r2SCAN gives Rb2PdBr4 in I4/mmm a static dielectric constant ε0 of 4.8.
r2SCAN gives LiNbO3-type ZnGeO₃ a volume per atom of 9.5 Å^3/atom.